First-principles data

Compound & Space group & Case & Functional & Remark & Result \\
\hline
SnSi4Te4Se & R3m & - & the study of doping limits (r²SCAN, against HSE06's band edges) & - & n-type doping limit below the conduction-band bottom 0.94 eV; p-type doping limit above the valence-band top -0.33 eV \\
In$_{5}$As$_{3}$Se$_{3}$ & Pmm2 & - & HSE06 with spin-orbit coupling where it matters, at 300 K & - & density-of-states mass of the holes in HSE06 1.67 mₑ \\
Zn3SeS2 & Cc & - & r²SCAN & - & density-of-states mass of the electrons 0.17 mₑ; density-of-states mass of the holes 1.41 mₑ; electrons' least distance to the next band, among the states near their edge 1.05 eV; electron mass in the lightest direction 0.18 mₑ; electron mass in the heaviest direction 0.18 mₑ; distance from the electrons' edge to the other spin's 0.00 eV \\
PbTi$_{2}$SnO$_{6}$ & Amm2 & - & r²SCAN+U & - & mass that the first step gives off as O2 6.2 % \\
RaV$_{4}$O$_{10}$ & P$\bar{1}$ & - & r²SCAN+U & - & density 4.74 g/cm³; energy above competing phases 30 meV/atom \\
AgIrS$_{2}$ & P2$_{1}$/m & (1 0 0) face & r²SCAN & - & ionization potential 5.3 eV \\
Y$_{3}$Fe$_{2}$Ga$_{3}$O$_{12}$ garnet & - & - & r²SCAN+U & - & formation energy -2.8 eV/atom \\
RbYZnS$_{3}$ & Cmcm & - & r²SCAN+rVV10 & - & volume 25 Å³/atom \\
Tc5Si3 & I4/mcm & (001) surface & r²SCAN & - & surface energy 2.2 J/m2 \\
CaSc$_{4}$Au$_{5}$ & P4/mmm & - & r²SCAN & - & bulk modulus 99 GPa \\
NaIrO$_{3}$ & Cmcm & (0 1 0) face & r²SCAN & - & surface energy 0.7 J/m2 \\
Mg$_{2}$MnPd$_{5}$ & Pbam & - & r²SCAN & - & largest atomic moment 4.12 μB; magnetisation 0.00 T; size of the spin polarisation at Fermi level 0.00 %; lead of parallel spins over the best other order -19 meV per magnetic atom \\
SbO(AsO4) & P212121 & (102) surface & r²SCAN & - & surface energy 1.1 J/m2 \\
BaNiTeO$_{6}$ & P312 & (0001) face & r²SCAN+U & a learned potential puts a cut that couldn't be used 0.21 J/m² lower & semilocal electron affinity 2.08 eV; semilocal ionisation energy 3.97 eV \\
Pr$_{2}$GeP & P2$_{1}$/c & - & HSE & 4f moments left out & magnetic moment 0.0 μB/atom \\
Zr2SiSb3 & P-4m2 & - & r²SCAN & - & bulk modulus 101 GPa \\
FeCu & P4/mmm & - & r²SCAN & - & density 8.40 g/cm³; energy above competing phases 130 meV/atom; cohesive energy 4.15 eV/atom; states at Fermi level 0.53 per eV per atom \\
CoSc$_{7}$Br$_{12}$ & R$\bar{3}$ & - & r²SCAN+rVV10 & - & bulk modulus 29 GPa \\
CoNi$_{8}$ & I4/mmm & - & r²SCAN+rVV10 & - & magnetic moment 0.9 μB/atom \\
Hf$_{4}$N$_{3}$ & R$\bar{3}$m & (0001) face & r²SCAN & - & work function 4.5 eV \\
RhPS & P2$_{1}$3 & - & r²SCAN & - & formation energy -0.9 eV/atom \\
CaLaMgTaO$_{6}$ & Pc & - & the study of doping limits (r²SCAN, against HSE06's band edges) & - & n-type doping limit below the conduction-band bottom 1.18 eV; p-type doping limit above the valence-band top 2.30 eV \\
Pd3Bi2S2 & C2/m & (001) surface & r²SCAN & - & work function 4.6 eV \\